Calculated properties

Mg₁₁Al₂O₂(NH)₂(CN₂)₉Cl₂ (P3̄m1) by r2SCAN+rVV10 -> ΔHf -1.03 eV per atom
Ta₂VO₆ (P4₂/mnm) by HSE06 -> ΔHf -2.90 eV per atom
HgIn₂GeP₄ (P4̄2m) by PBEsol -> ΔHf -0.07 eV per atom
Zn₂SI₂ (P3̄m1) by r2SCAN+rVV10 -> ΔHf -0.54 eV per atom
LiAg3HfTe4 (P-43m) by r2SCAN+rVV10 -> ΔHf -0.53 eV per atom
Ti₂Ru₃O₁₀ (Cmmm) by r2SCAN -> ΔHf -2.02 eV per atom
MgCd3Te4 (I-42m) by r2SCAN+rVV10 -> ΔHf -0.64 eV per atom
ZrCuGe (I4/mmm) by r2SCAN -> ΔHf -0.64 eV per atom
NaTi₄Ta₅C₈Sb₂ (R3̄m) by r2SCAN -> ΔHf -0.75 eV per atom
Ni₆Zn₅Sb₂ (R3̄m) by r2SCAN -> ΔHf -0.21 eV per atom
W₁₅Ge (Pm3̄m) by r2SCAN -> ΔHf 0.09 eV per atom
NiAlSi (R3̄m) by r2SCAN -> ΔHf -0.49 eV per atom
NiRh₂ (Immm) by r2SCAN -> ΔHf 0.04 eV per atom
TbPt2Sn (P63/mmc) by r2SCAN -> ΔHf -1.09 eV per atom
Bi(OH)₂F (P2₁/m) by r2SCAN+D4 -> ΔHf -1.48 eV per atom
MoAs (P-6m2) by r2SCAN -> ΔHf -0.27 eV per atom